First-principles data

V_Ga near the interface of Si₃N₄ on polar Al₀.₂₅Ga₀.₇₅N surfaces, 3.9 Å deep in Al₀.₂₅Ga₀.₇₅N from interface 2, the N-polar (0001̄) face of Al₀.₂₅Ga₀.₇₅N in contact with Si₃N₄, 4-fold N coordinated by HSE06 (remark: one site in one model; a nearby site is lower; a lower state of another sort isn't counted; the defect moves or rebonds away from this site; this method missed its lab check) → Et − Ev (-1/-2), Al₀.₂₅Ga₀.₇₅N 1.91 eV, Ec − E(-1/-2), Al₀.₂₅Ga₀.₇₅N 1.81 eV, (-1/-2) charge transition level above the a-Si₃N₄ VBM 1.48 eV, E_CBM(a-Si₃N₄) − ε(-1/-2) 2.97 eV
near-interface Ga vacancy in a pseudomorphic Al₀.₂₅Ga₀.₇₅N/GaN(0001) heterostructure, 1.0 Å into Al₀.₂₅Ga₀.₇₅N from interface 2, N-face GaN (0001̄) / Al₀.₂₅Ga₀.₇₅N, 4-fold N coordination by HSE06 (remark: one site in one model; the defect moves or rebonds away from this site; not converged with the cell's size; this method missed its lab check) → Et − Ev (+3/0), Al₀.₂₅Ga₀.₇₅N 0.98 eV, Ec − E(+3/0), Al₀.₂₅Ga₀.₇₅N 2.73 eV
H interstitial near SiO₂ on both polar faces of Al₀.₂₅Ga₀.₇₅N, 2.4 Å into the amorphous SiO2 from interface 1, the metal face, (0001), of Al0.25Ga0.75N against SiO2, bonded to 1 O at charge +1, bonded to 1 Al + 1 Si at charge -1 by HISS (remark: one site in one model; a metastable level in HSE06; the H stays a proton, with its electrons on the stack's own atoms; the same calculation in HSE06 missed its lab check) → Et − Ev (+1/0), Al₀.₂₅Ga₀.₇₅N 4.35 eV
nitrogen-vacancy–hydrogen complex near the interface of Al₂O₃-capped Al₀.₂₅Ga₀.₇₅N(0001), 1.5 Å deep in Al₀.₂₅Ga₀.₇₅N, interface 1, Ga-face (0001) Al₀.₂₅Ga₀.₇₅N/Al₂O₃ by r2SCAN (remark: one site in one model; a metastable level in HSE06; the passivant doesn't stay bonded at the defect; includes a wider rearrangement of the stack; its depth differs with its charge; the same calculation in HSE06 missed its lab check) → Et − Ev (+4/+3), Al₀.₂₅Ga₀.₇₅N 2.24 eV, Et − Ev (+3/+2), Al₀.₂₅Ga₀.₇₅N 0.87 eV, Et − Ev (+2/+1), Al₀.₂₅Ga₀.₇₅N 2.53 eV